First-principles data

With r²SCAN+rVV10, we obtain for an isolated slab with 6 metal-atom layers built from bulk ferroelectric Pca21 ZrO2 in the (100) orientation (polar axis along c, 1×2 supercell, clean surfaces, 1 Be substituting for Zr in the outermost cation layer, 1 O vacancy, both per 51 Å² supercell) (remark: this method missed its lab check; the doped film is only metastable with the dopants in the middle; includes a rearrangement of a face with the dopants in the middle) a segregation energy of Be from the film's middle, negative if favorable of -1.986 eV per Be.